Calculated properties

Formula & Symmetry & Functional & Result \\
\hline
Ti$_{3}$Fe$_{2}$Pd & P4/mmm & DFT (PBEsol) & bulk modulus 193 GPa \\
MgLi$_{2}$SiS$_{4}$ & I$\bar{4}$2m & RS-DDH & theoretical band gap 4.90 eV \\